First-principles data

According to RPBE//rev-vdW-DF2, H₂O* → OH* + H* on Si-terminated IrSi(011) (b < a < c) with 15.3 Si nm⁻² preadsorbed (slab area 1.57 × 10⁻¹⁴ cm² per cell) (remark: not checked against measurements; the surface itself rearranges; the layer is metastable) has a reaction energy (each species adsorbed separately) of -1.73 eV.
At the ωB97M-V//r2SCAN+rVV10 with a CCSD(T) cluster correction level, the etch step (*O)2SiF2 + HF(g) + NH3(g) → (*O)SiF3 + *OH + NH3(g) (HF breaking the Si-O back bond, with NH3 as the proton's relay; once the site has reacted with 1 HF) on amorphous SiO2 with 4.1 OH per nm² (at a site where one Si atom starts bonded to F at 1.57, F at 1.57, O at 1.61, O at 1.61 Å, 1.45 nm² cell) (remark: not checked against measurements; one patch of a glass that a learned potential made; one site of one small amorphous model; the surface is metastable, as it has a lower form) shows a reaction energy (from the separated reactants to the separated products) of -0.30 eV and a reaction energy (from the separated reactants to the adsorbed products, before desorption) of -0.97 eV.
According to RPBE//r2SCAN+rVV10, the reaction AlMe3 → AlMe2* + Me* (dissociative adsorption) on clean (110) surface of RuO₂ (slab model with a 1.18 nm² lateral cell) (remark: not checked against measurements; its electronic state is in doubt; r2SCAN+rVV10's magnetism here may be an artefact) has a reaction energy (from the separated reactants to the product) of -1.29 eV and a reaction energy (from the separated reactants to the product, at the best site found) of -2.15 eV.
At the RPBE//r2SCAN+rVV10 level, the etch step (*N)(*O)2Si(NH2) + HF(g) → (*O)2SiF(NH2) + *NH (HF breaking the Si-N back bond) on amorphous Si₂N₂O with 1.7 × 10¹⁴ NH₂/cm², 3.4 × 10¹⁴ OH/cm² and 3.4 × 10¹⁴ NH/cm² (site: Si, initial bonds: O 1.63 Å, O 1.64 Å, N 1.71 Å, N 1.72 Å, bond broken: 1.72 Å, cell area: 1.18 nm²) (remark: not checked against measurements; its edge-sharing tetrahedra may be unusually reactive; one patch of a glass that a learned potential made; one site of one small amorphous model; the surface is metastable, as it has a lower form) shows a reaction energy (from the separated reactants to the product) of -0.12 eV.